Simulation summary

Formula & System & Functional & Length of the new Cl-Zn bond in the product [Å] \\
\hline
ZnF$_2$(110) slab & ligand transfer F* + SiCl3(CH3) → Cl* + SiFCl2(CH3), which hands Cl to a top Zn atom (originally bonded to 5 F), 1.65 nm² supercell & r²SCAN+rVV10 & 2.53 \\